[HSE06 on r2SCAN geometries] amorphous InZnO_x (In/Zn = 1/5), O atom (bonded to 2 In and 2 Zn; 3.03 Å from the defect) at an O vacancy (charge +2; the missing O was bonded to 4 Zn; nearest metals Zn at 2.2 Å, Zn at 2.2 Å, Zn at 2.3 Å, Zn at 2.6 Å and In at 2.9 Å) (remark: such values missed their lab check; a learned potential made the glass): ¹⁷O quadrupole coupling C_Q (eQV_zz/h) = -1.28 MHz
[r2SCAN+rVV10] pristine Cu(111), band of the twist of CH2 bonded to C and S (mixed with the rock of CH3 bonded to C; the lower in wavenumber of 2 such; one mode per cell) at the reacting site after the step EtSH → SEt* + H* (EtSH dissociates at a bond to H), 0.9 nm² cell (remark: not checked against measurements; the product may have lower forms): infrared intensity per cell for polarization perpendicular to the surface = 0.1 km/mol
[r2SCAN on HSE06 geometries] HfSiO4 (space group I41/amd), Y on Hf's site next to Y on Hf's site, charge 0, spin 1, about C2h symmetry, nucleus: O with 1 Si at 1.68 Å and 2 Y at 2.35 to 2.45 Å, with the most spin, mean of 2 alike: CQ(¹⁷O) = -9.64 MHz, Voronoi spin population of the atom = 0.595 electrons
[HISS] beta-Ga2O3, Cd dopant on a Ga site, on the Ga site with 6 O neighbours at a mean 2.00 Å, net spin 2 μB at charge +1 and 1 μB at charge 0 (remark: the host also self-traps holes; such values missed their lab check): vertical emission energy for radiative capture of a hole by the defect in charge state 0 = 0.10 eV, vertical optical transition energy for hole ionization at q = +1 = 2.53 eV
[transition-state theory on r2SCAN+rVV10] clean Si(111) 2×2 surface with Si adatoms, reaction Sb(CH3)3(g) → Sb(CH3)2* + CH3* (dissociative adsorption; Sb(CH3)2 goes to the Si rest atom and CH3 to the Si adatom) at an adatom and the nearest rest atom (bare Si and bare Si), 1.54 nm² cell (remark: this method missed its lab check on barriers; a spin crossing wasn't calculated; the path was followed in a higher electronic state; the surface has already gained unpaired spins): log10 of the rate constant in s⁻¹ from the adsorbed state at 400 °C = 5.4, log10 of the rate constant in s⁻¹ from the adsorbed state at 600 °C = 7.2, log10 of the rate constant in s⁻¹ from the adsorbed state at 800 °C = 8.3, log10 of the rate constant in s⁻¹ from the adsorbed state at 1000 °C = 9.0
[r2SCAN on HSE06 geometries] ordered Hf0.5Zr0.5O2 (space group Pc), complex of a Mg dopant on a Hf site and a La dopant on a Hf site, polar orthorhombic phase, Hf and Zr in alternate (001) planes, charge 0, spin 1/2, about C1 symmetry, nucleus: La with 8 O at 2.20 to 2.98 Å, part of the defect, 4.46 Å from the atom with the most spin (remark: a lower, rearranged state exists; the isotropic part lacks core polarization): isotropic hyperfine constant a_iso of ¹³⁹La = 0.62 MHz, ¹³⁹La dipolar hyperfine term A_dip (A∥ = A_iso + 2A_dip) = 0.72 MHz
[rev-vdW-DF2] the reaction RhCp(CO)2* → Rh(CO)2* + (Cp)* on Rh(211) precovered with 7.3 CO per nm², 1.78 nm² cell (remark: the barrier may be too high, as the path starts above the reactants' lowest state): breaking Rh-C bond distance at the TS = 2.44 angstrom, magnitude of the TS imaginary frequency with the slab atoms held fixed = 58 cm^-1, net Bader charge of the adsorbate at the transition state = -0.12 e, zero-point energy correction to the forward activation energy = 0.00 eV
[RPBE//r2SCAN+rVV10] bare (110) facet of GaSb, etch step (*Sb)2(*SbCl)GaCl → the surface without it + GaCl(g) (GaCl leaving; once the site has reacted with 1 Cl2), 1.58 nm² cell (remark: not checked against measurements; it's only for a move to another site; the saddle may be that of another motion): energy barrier = 1.36 eV, energy barrier of the back reaction from the adsorbed products = 0.90 eV, overall activation barrier including product desorption (maximum energy increase from any state to a subsequent one) = 1.36 eV
[PBEsol ΔSCF on r2SCAN+rVV10 geometries] pristine β-Si3N4(0001), Ta atom (in C10H29N5Ta; bonded to 5 N, and to N of the surface) of reacted Ta(NMe2)5 (split into C8H23N4Ta (on N and Si), H (on N) and C2H6N (on Si)), coverage 0.67 per nm² (remark: its lab check passed, but had no case like this; the surface is metastable, as it has a lower form; its calibration, in a metal, may not carry over; other products may be lower; less sure for a transition metal in a compound): EB(Ta 4f7/2) (adsorbate-free surface E_vac = 0, calibrated to one experimental line) = 30.85 eV
[DFT-PBEsol] α-cristobalite SiO2(101) with 4.9 single silanols per nm², band of the rock of CH3 bonded to Si (mixed with the antisymmetric Si-C stretch of CH3 bonded to Si; the 3rd highest in wavenumber of 3 such; one mode per cell) at the reacting site after the step O-H* + SiMe3(OEt) → O-SiMe2(OEt)* + CH4, 1.6 nm² cell (remark: such values missed their lab check in r2SCAN+rVV10; the product may have lower forms): ν̃_harm = 667 cm^-1
[r2SCAN+rVV10] single Sc atom on suspended single-layer 1T-PtS2 with one V_S in the top face, where it lands from above: q_Bader(Sc) = 1.63 e, local magnetic moment on the Sc atom from Hirshfeld partitioning = 0.20 Bohr magnetons, total magnetization = 1 Bohr magnetons, shortest Sc-Pt distance = 2.46 angstrom
[DFT-r2SCAN] an extra Ru atom in amorphous SiOCN with 11% H, charge 0, mean over cells (remark: the glass is a bond-switching model; a saddle is unconfirmed): Bader charge of Ru at the migration saddle point = 0.17 e, glass strain energy at the top of the migration barrier = 2.40 eV
[DFT-HSE06] Si2N2O (space group Cmc21), vacancy of Si, in its lowest form at each charge (remark: a doubtful state; not checked against measurements): (+1/0) level relative to the valence band maximum = 1.23 eV, pressure derivative of the (+1/0) level position above the valence-band maximum = 3 meV/GPa, d(EC − ET)/dp, +1/0 level = 55 meV/GPa
[DFT-r2SCAN] InP, complex of antisite P on the In sublattice and antisite P on the In sublattice, charge 0, C1 symmetry, local vibrational mode: the 5th highest of 15 found about its light atoms (remark: further local modes may be missing; may lie within the host's longitudinal optical band): kinetic-energy weight of the mode on the defect P more distant from its closest P = 0.23, fraction of the mode's kinetic energy on one P atom 2.29 Å from the defect P atom = 0.22, fraction of the mode's kinetic energy on one P atom 2.28 Å from the defect P atom = 0.18, fraction of the mode's kinetic energy on one P atom 2.27 Å from the defect P atom = 0.18, θ from a ⟨111⟩ direction, displacement of the defect's P with the longer separation from its nearest P = 17 °
[a mean-field microkinetic model on rev-vdW-DF2 (worse than guessing on published processes)] thermal ALD of TiAl on Al-terminated γ-TiAl(110) from TiCpCl3, then Al(CH3)3, doses: 10 Pa for 2 s then 100 Pa for 10 s, with 5 s purges (remark: this model missed its lab check; the model has no sink for the precursor's carbon, so any that stays limits growth; the cycles deposit an excess of the co-reactant's metal, with solid C favoured; the co-reactant alone keeps depositing its own metal): net GPC (Ti, 400 °C) = 0.0057 atoms/nm²
[DFT-r2SCAN] GaN, complex of Li in an interstitial position and a B dopant on a Ga site, charge +1, Cs symmetry: smallest bond length r(Li–N) at the defect centre = 1.869 angstrom, smallest bond length r(B–N) at the defect centre = 1.579 angstrom, total spin moment m_spin = 0 Bohr magnetons
[DFT-r2SCAN] N vacancy near the interface of SiO2 deposited on the polar faces of Al0.25Ga0.75N, 3.9 Å into the Al0.25Ga0.75N from interface 1, the metal face, (0001), of Al0.25Ga0.75N against SiO2, at a site bonded to 2 Al + 2 Ga (remark: one site in one model; includes a wider rearrangement of the stack; not converged with the cell's size; an unsure charge correction; the same calculation in HSE06 missed its lab check): ε(+3/+1) − E_VBM, Al0.25Ga0.75N = 0.07 eV
[one-shot HSE06 on r2SCAN+rVV10 orbitals and geometries] a free-standing (101) film of 6 cation layers cut from tetragonal (P42/nmc) Hf0.5Zr0.5O2, indexed on a 3.6 × 3.6 × 5.2 Å cell, Hf and Zr in alternate planes, with 2 H2O taken up on each face, doped with 2 La for Hf and 1 O vacancy per 45 Å² cell, dopants in the outermost cation layer at the face with the higher vacuum level before doping (remark: not checked against measurements; includes a lasting rearrangement of the host): solution energy (hexagonal La2O3 consumed, monoclinic HfO2 formed) = -0.699 eV per La
[DFT-r2SCAN] C (space group Fd-3m), complex of the C self-interstitial and substitutional Ge, charge +1, C1 but nearly Cs symmetry: shortest C–C bond length at the defect = 1.296 angstrom, total spin moment m_spin = 1 Bohr magnetons
[DFT-HSE06] alpha-Al2O3, complex of a Ge dopant on an Al site and a Ca dopant on an Al site, charge +1, spin 1/2, about C1 symmetry, nucleus: O with 3 Al at 1.86 to 1.94 Å, 1 O at 2.12 Å and 1 Ca at 2.14 Å, 2.12 Å from the atom with the most spin: smallest-magnitude principal value of the ¹⁷O hyperfine tensor = 1.12 MHz, oxygen-17 hyperfine interaction tensor eigenvalue with the middle absolute value = 1.67 MHz, ¹⁷O principal hyperfine coupling constant (largest in magnitude) = -214 MHz, core correction A1c to the ¹⁷O Fermi-contact hyperfine coupling = 59.9 MHz
[LAK on r2SCAN geometries] amorphous Ga-Zn oxide (Ga:Zn = 1:2), O atom (bonded to 1 Ga and 2 Zn; to 4 Zn without the defect; 2.45 Å from the defect) at interstitial H (charge -1; as a hydroxyl; nearest metals Ga at 2.4 Å, Ga at 2.5 Å, Zn at 2.8 Å, Ga at 2.8 Å and Zn at 3.3 Å) (remark: such values missed their lab check; a learned potential made the glass; it may ionize in a larger cell; metals trap two of the electrons, and in HSE06 such forms are almost never as stable as charge +1; includes a lasting rearrangement of the glass): ¹⁷O quadrupole coupling C_Q (eQV_zz/h) = 2.01 MHz
[DFT-PBEsol] rutile TiO2 codoped with 1 Zn_Ti and 2 F_O per 16 f.u., lowest arrangement found, stress-free, space group Cm, the ideal rutile cell's axes a ≤ b, single domain at 0 K and fixed strain (remark: the same calculation in r2SCAN+rVV10 missed its lab check; functionals disagree on whether it's polar; the cell is polar, so this may be a frozen ferroelectric's response; undoped rutile TiO2 comes out much too soft): mean static relative permittivity = 348, a-axis static dielectric constant = 343, static relative permittivity along the b axis = 343, static permittivity εc = 358
[HSE06 ΔSCF on r2SCAN+rVV10 geometries] clean GaAs(110) slab, F atom (bonded to Ga of the surface; one of 2 alike) of reacted SF6 (split into F3S (with no bond to the surface) and 3 × F (on Ga)), coverage 0.74 per nm² (remark: its lab check passed, but had no case like this; other products may be lower): EB(F 1s) (adsorbate-free surface E_vac = 0, calibrated to one experimental line) = 689.35 eV
[HSE06-D3(BJ)//r2SCAN+rVV10] bare monoclinic HfO2(-111), reaction CCTBA → CO* + C11H10Co2O5* (dissociative adsorption), 1.31 nm² cell (remark: r2SCAN+rVV10 missed its lab check on barriers; a higher saddle may lie on the way; a lower path may exist; a more strongly bound state lies off this path): activation energy from the adsorbed state = 2.08 eV, ΔE‡_overall, largest rise from any state to a subsequent one = 2.08 eV
[r2SCAN ΔSCF on r2SCAN+rVV10 geometries] bare Ir(111), surface Ir atom (bonded to 9 Ir, and to O of the adsorbate; 0.1 Å above the adsorbate-free surface's top heavy atom; one of 4 alike) beside the adsorbed product of the step O2 → O* + O* (O2 dissociates at its O-O bond), coverage 0.98 per nm² (remark: the product may have lower forms): BE(Ir 4f7/2) relative to the Fermi edge with single-line experimental calibration = 60.55 eV, Ir 4f7/2 core-level shift with respect to the substrate line = -0.26 eV, initial-state component of the Ir 4f7/2 binding energy shift with respect to the substrate line = -0.26 eV, Ir 4f7/2 final-state shift vs. the substrate line = 0.00 eV
[transition-state theory on rev-vdW-DF2//r2SCAN+rVV10] hydroxylated rutile SnO2(110) with 4.7 on-top OH and 4.7 bridging OH per square nanometre, reaction O-H* + Si2Cl6 → O-Si(SiCl3)Cl2* + HCl (first ligand exchange; SiCl3 = trichlorosilyl), 1.29 nm² cell (remark: r2SCAN+rVV10 missed its lab check on barriers; a barrierless path may exist; sensitive to the slab's thickness): log₁₀ of the rate of crossing the barrier from the gas, per free site, in s⁻¹, at p = 1 Torr and T = 100 °C = -1.9, log₁₀ of the rate of crossing the barrier from the gas, per free site, in s⁻¹, at p = 1 Torr and T = 200 °C = -1.7, log₁₀ of the rate of crossing the barrier from the gas, per free site, in s⁻¹, at p = 1 Torr and T = 300 °C = -1.5, log₁₀ of the rate of crossing the barrier from the gas, per free site, in s⁻¹, at p = 1 Torr and T = 400 °C = -1.3, log10 of the rate constant in s⁻¹ from the adsorbed state at 100 °C = 5.9, log10 of the rate constant in s⁻¹ from the adsorbed state at 200 °C = 7.2
[DFT-HSE06] rhombohedral Bi2Te3 (space group R-3m), Zr dopant on a Bi site: d_min(Zr–Te), q = +1 = 2.90 angstrom, magnitude of the Zr displacement from its lattice site for defect charge +1 = 0.23 angstrom
[PBEsol on HSE06 geometries] monoclinic ZrO2, complex of an Y dopant on a Zr site and a Cl dopant on an O site, charge -1, spin 1/2, on the O site with 3 Zr at a mean 2.09 Å, about C1 symmetry, nucleus: Zr with 6 O at 2.09 to 2.29 Å and 1 Cl at 2.46 Å, with the most spin (remark: hardly checked against measurements for such a metal; much of the isotropic part may be the PAW potential's error; the isotropic part is numerically unsure by about 3 MHz; the orbital term is left out, and may be large; the isotropic part lacks core polarization): isotropic ⁹¹Zr HFCC = 32.7 MHz
[DFT-r2SCAN] V_O+NH defect near the interface of a GeO2 layer on Ge(001), 0.4 Å into the amorphous GeO2 from interface 1 (remark: one site in one model; not checked against measurements): ΔE of passivation with N2 and H2 molecular references at EF = E_midgap(Ge), negative = exothermic = -1.32 eV, passivation ΔE (exothermic negative) for reaction with NH3 giving off H2, Fermi level at gap center of germanium = -0.33 eV
[DFT-HSE06] rutile GeO2 (space group P42/mnm), oxygen divacancy, charge +1, spin 1/2, about C2h symmetry, nucleus: O with 3 Ge at 1.88 to 1.93 Å, 1.93 Å from the atom with the most spin, mean of 2 alike: smallest-magnitude principal value of the ¹⁷O hyperfine tensor = -2.58 MHz, oxygen-17 hyperfine interaction tensor eigenvalue with the middle absolute value = -2.73 MHz, ¹⁷O principal hyperfine coupling constant (largest in magnitude) = -4.81 MHz, core correction A1c to the ¹⁷O Fermi-contact hyperfine coupling = 0.19 MHz
[RPBE] isolated Hf adatom on the bare RuAl(110) surface (remark: the same calculation in r2SCAN+rVV10 missed its lab check on barriers): lowest hopping diffusion barrier = 1.280 eV
[r2SCAN on r2SCAN+rVV10 geometries] θ-TaN(0001), with a full layer of NH in the places of the next N, surface N atom (bonded to 3 Ta, and to Hf of the adsorbate; level with the adsorbate-free surface's top heavy atom) beside the adsorbed product of the step N-H* + Hf(NMe2)4 → N-Hf(NMe2)3* + HNMe2, coverage 1.12 per nm² (remark: an idealized termination; the program warned about the relaxation's electronic state; the product may have lower forms): atoms-in-molecules (AIM) charge on N in the ground state = -1.52 e, Bader charge of N with the core hole (hole charge included) = -1.32 e